Simulation summary

At the r2SCAN+rVV10 level, a neutral N atom on Si's site in hydrogen-passivated silicon (001) 2×1 surface at −1.5% strain parallel to the surface (2.29 nm² slab cell) shows a mean N–host bond distance at a ninth-layer site of 1.83 Å and a mean N–host bond length in the top atomic layer, without that site's H of 1.81 Å.

According to r2SCAN+rVV10, a neutral N atom on P's site in H-passivated GaP(001) with a 2×2 reconstruction (every dimer bearing a single H, lateral cell area of 1.18 nm²) has a mean length of the N atom's bonds to the host (in the top atomic layer (a covered site)) of 2.03 Å, a mean length of the N atom's bonds to the host (in the top atomic layer (a threefold site next to one anion)) of 1.87 Å, an average nitrogen–host bond length (nitrogen in the third atomic layer) of 2.01 Å, an average bond length between N and its host neighbors in the fifth atomic layer of 2.04 Å, a mean length of the N atom's bonds to the host (in the seventh atomic layer) of 2.04 Å and a mean N–host bond distance at a ninth-layer site of 2.05 Å.